tetragonal (P42/nmc) ZrO2 with N on 1.56% of the anion sites and Cl on 1.56% of the anion sites, stress-free, Zr32O62NCl cell by r2SCAN+rVV10 (remark: the tetragonal cell is distorted, and is tetragonal only on average) → mean Born effective charge of Zr 5.40 e, mean Born effective charge of O -2.71 e, mean Born effective charge of N -3.36 e, mean Born effective charge of Cl -1.26 e